crystal; case; method; remark; ¹³C Fermi contact term a [MHz]; ¹³C anisotropic hyperfine parameter b (A∥ = a + 2b) [MHz]
4H-SiC; P_Si–B_C complex, 4H polytype, charge +1, spin 1/2, on the quasi-cubic site of C and the quasi-cubic site of Si, about C1 symmetry, nucleus: C with 4 Si at 1.87 to 1.89 Å, 3.14 Å from the atom with the most spin; r²SCAN on HSE06 geometries; in a test radical the isotropic part was over 25% off the all-electron value; 4.32; 3.10